{"formula": "added Ti atom in a-Ru₅₀Zr₅₀", "case": "relaxed from the largest voids, site-averaged", "xc": "PBEsol on r2SCAN geometries", "remark": "not checked against measurements; a learned potential made the glass; some hops end in hardly any well", "transition-state solution energy for the easiest hop, relative to bulk titanium [eV]": 1.02}
{"formula": "added Ga atom in a-Ti₃₇Al₂₇C₃₆", "case": "relaxed from the largest voids, site-averaged", "xc": "RPBE on r2SCAN geometries", "remark": "the same calculation in r2SCAN missed its lab check; a learned potential made the glass; an estimate, as the glass settled further at some sites; some hops don't start from their lowest state; single hops understate the barrier to diffusion", "transition-state solution energy for the easiest hop, relative to bulk gallium [eV]": 1.42}
{"formula": "added Sn atom in a-Ru₅₀Zr₅₀", "case": "relaxed from the largest voids, site-averaged", "xc": "RPBE on r2SCAN geometries", "remark": "not checked against measurements; a learned potential made the glass; other atoms move most in some hops", "transition-state solution energy for the easiest hop, relative to bulk tin [eV]": 1.01}
{"formula": "added Na atom in a-TiN", "case": "relaxed from the largest voids, site-averaged", "xc": "RPBE on r2SCAN geometries", "remark": "the same calculation in r2SCAN missed its lab check; a learned potential made the glass; the glass settled further at some sites; an estimate, as the glass settled further at some sites; single hops understate the barrier to diffusion", "transition-state solution energy for the easiest hop, relative to bulk sodium [eV]": 3.06}
{"formula": "added Na atom in a-Ni₅₀Zr₅₀", "case": "relaxed from the largest voids, site-averaged", "xc": "RPBE on r2SCAN geometries", "remark": "not checked against measurements; a learned potential made the glass; other atoms move most in some hops", "transition-state solution energy for the easiest hop, relative to bulk sodium [eV]": 3.06}
{"formula": "added Pt atom in a-Ni₅₅W₄₅", "case": "relaxed from the largest voids, site-averaged", "xc": "DFT-r2SCAN", "remark": "not checked against measurements; a learned potential made the glass; other atoms move most in some hops", "transition-state solution energy for the easiest hop, relative to bulk platinum [eV]": 1.59}
{"formula": "added Bi atom in a-Ru₈₀P₂₀", "case": "relaxed from the largest voids, site-averaged", "xc": "RPBE on r2SCAN geometries", "remark": "not checked against measurements; a learned potential made the glass; other atoms move most in some hops", "transition-state solution energy for the easiest hop, relative to bulk bismuth [eV]": 4.16}